Simulation summary

Crystal  Symmetry  Theory  Result
hexagonal BBeW  P-6m2  DFT (r2SCAN)  magnetic moment 0.00 μ_B/atom
hexagonal AlB$_{2}$FeRe$_{4}$  P-6m2  DFT (r2SCAN)  max. atomic moment 2.66 Bohr magnetons; J$_{s}$ 0.00 T; modulus of the electron spin polarization P(E$_{F}$) 0.00 %; E(lowest non-FM order) − E(FM) -213 meV per magnetic atom